DFT results

- Mg4SSeTe2 (space group Amm2): GGA-PBEsol formation energy -1.04 eV/atom
- SrZnOTe (space group Cmc2_1, no. 36): HSE formation energy -1.71 eV/atom
- Cd3Mg3S4Te2 (space group P3m1, no. 156): GGA-PBEsol formation energy -0.82 eV/atom
- SrLa2Au (space group P4mm, no. 99): r²SCAN formation energy -0.38 eV/atom
- ruthenium monoboride (RuB) (space group Immm, no. 71): HSE (remark: doubtful: it includes the strain energy of another functional's geometry) formation energy -0.44 eV/atom
- Ta4Ni3 (space group P6/mmm, no. 191): GGA-PBEsol formation energy -0.23 eV/atom
- PbSiO4 (space group P2221): r2SCAN+rVV10 (remark: doubtful: it relaxed to a cell whose proportions differ from the given one's by over 8%) formation energy -1.77 eV/atom
- Zn4S3Se (space group Pmn21): DFT-LDA (remark: doubtful: it includes the strain energy of another functional's geometry) formation energy -0.87 eV/atom
- YScCu2 (space group P4/mmm): HSE formation energy -0.26 eV/atom
- PdCu2 (space group P-3m1, no. 164): revTPSS (remark: doubtful: it includes the strain energy of another functional's geometry) formation energy -0.04 eV/atom
- NbSi4C5 (space group P3m1, no. 156): vdW-DF-cx formation energy -0.10 eV/atom
- YTaC2 (space group R-3m, no. 166): r²SCAN formation energy -0.70 eV/atom
- Sc6Pd3Li2Ag (space group Immm, no. 71): SevenNet-0 (machine-learned potential) formation energy -0.54 eV/atom
- MgHg2Be2ZnS6 (space group Cm, no. 8): SevenNet-0 (machine-learned potential) formation energy -0.70 eV/atom
- CdZn3S2Se2 (space group P3m1, no. 156): PET-OMAD-S (machine-learned potential) formation energy -0.69 eV/atom
- W3VC4 (space group Pmm2, no. 25): GGA-PBEsol formation energy -0.22 eV/atom
- Mg2HgI6 (space group C2/m, no. 12): HSE (remark: doubtful: it includes the strain energy of another functional's geometry) formation energy -0.98 eV/atom
- Ba2NiSi3 (space group Pmm2, no. 25): GGA-PBEsol formation energy -0.47 eV/atom
- MoNiCu (space group I4mm, no. 107): AM05 formation energy 0.07 eV/atom
- In2Ga3Al2As7 (space group R3m, no. 160): SCAN+rVV10 (remark: doubtful: it includes the strain energy of another functional's geometry) formation energy -0.38 eV/atom
- In4P2AsSb (space group P3m1, no. 156): r²SCAN formation energy -0.30 eV/atom
- La3YO4F4 (space group I4mm): r²SCAN formation energy -4.15 eV/atom
- CaB2ZrO6 (space group R-3c, no. 167): r2SCAN+rVV10 formation energy -3.20 eV/atom
- Ga2TeSe (space group R3m, no. 160): mBEEF (remark: doubtful: it includes the strain energy of another functional's geometry) formation energy -0.47 eV/atom